DFT results

reaction Mo(N(CH3)2)4* + O* → Mo(CH3NCH2)(N(CH3)2)3* + OH* on Mo(110) precovered with 9.1 O per nm², 1.75 nm² cell by optB88-vdW//rev-vdW-DF2 (remark: the same calculation in rev-vdW-DF2 missed its lab check on clean surfaces' barriers; the clean surface's cell may differ in width) -> coverage-induced shift of the transition-state energy from its clean-surface value, both relative to the gas phase 0.94 eV
reaction chd* → cyclo[CH2CHCHCHCHCH]* + H* on Ru(0001) precovered with 9.8 O per nm², 1.02 nm² cell, chd: 1,3-cyclohexadiene by r²SCAN+rVV10//rev-vdW-DF2 (remark: the same calculation in rev-vdW-DF2 missed its lab check on clean surfaces' barriers) -> coverage-induced shift of the transition-state energy from its clean-surface value, both relative to the gas phase 1.20 eV
elementary step N₂H₄(ad) → NH₂NH(ad) + H(ad) on acac-modified Rh(111) (ligand density 1.3 nm⁻²), 1.57 nm² cell, acac: acetylacetonate by r²SCAN+rVV10//rev-vdW-DF2 (remark: the same calculation in rev-vdW-DF2 missed its lab check on clean surfaces' barriers; the slab's lower magnetic state isn't used; the clean surface's cell may differ in width) -> coverage-induced shift of the transition-state energy from its clean-surface value, both relative to the gas phase -0.11 eV
reaction Ir(acac)3* → Ir(CH3C(O)CC(CH3)O)(acac)2* + H* on Ir(111) precovered with 15.5 Si per nm², 1.61 nm² cell, acac: acetylacetonate by r²SCAN+rVV10//rev-vdW-DF2 (remark: the same calculation in rev-vdW-DF2 missed its lab check on clean surfaces' barriers; it binds differently on the clean surface; the clean surface's cell may differ in width) -> coverage-induced shift of the transition-state energy from its clean-surface value, both relative to the gas phase 1.85 eV